Q: What does PET-OMat-S (machine-learned potential) give for a neutral Cd vacancy in MgCdZn2O4 in Cmmm (32-atom cell, from the pure elements)?
A: The E_form is 3.45 eV.

Q: What does GGA-PBEsol give for neutral La on the Rh site in LaRhPF in P4/nmm, no. 129 (vs. pure elements, 32 atoms/cell) (remark: doubtful: the cell, or its vacuum, may be too small for this result)?
A: The E_form is 3.31 eV.

Q: What does GGA-PBEsol give for a neutral vacancy on the Cu sublattice in RhCu in P4/nmm, no. 129 (Rh-rich case, periodic cell with 32 atoms)?
A: The E_form is 1.58 eV.

Task: estimate the r2SCAN+SOC result for a neutral Y-on-Mg antisite in Mg3Y3PdAuCu in P3 (27-atom cell, from the pure elements) (remark: doubtful: it includes the strain energy of another functional's geometry).
Answer: E_form 0.54 eV

Task: estimate the optB88-vdW result for a neutral Mn-on-Sr antisite in SrCaMnO4 in I4mm (28-atom cell, from the pure elements) (remark: doubtful: it includes the strain energy of another functional's geometry).
Answer: E_form 4.68 eV

Q: What does GGA-PBEsol give for a neutral vacancy on the In sublattice in Ti₃InS₆ in R-3, no. 148 (vs. pure elements, 40 atoms/cell)?
A: The E_form is 0.58 eV.

Q: What does r²SCAN give for a neutral native Al interstitial in Zr₆AlTe₂ in P31m, no. 157 (vs. pure elements, 27 atoms/cell)?
A: The E_form is 2.74 eV.

Q: What does MACE-MPA-0 (machine-learned potential) give for a neutral O vacancy (next to 1 Ir) in Ba3CaIr2O9 in P-3m1 (30-atom cell, from the pure elements)?
A: The E_form is 3.04 eV.

Task: estimate the r²SCAN result for a neutral Zr vacancy in Zr2CS MAX phase in P63/mmc (32-atom cell, from the pure elements).
Answer: E_form 4.49 eV

Q: What does GGA-PBEsol give for a neutral Zn vacancy (next to 4 S) in HgZn4S3Te2 in Cm (30-atom cell, from the pure elements)?
A: The E_form is 2.92 eV.

Q: What does GGA-PBEsol give for a neutral Tl-on-Pt antisite (11-fold site) in Pt5TlP in P4/mmm (28-atom cell, from the pure elements)?
A: The E_form is 2.39 eV.

Task: estimate the HSE06 result for a neutral Hf vacancy in HfZrNb2N4 in P3m1 (32-atom cell, from the pure elements) (remark: doubtful: it includes the strain energy of another functional's geometry).
Answer: E_form 3.14 eV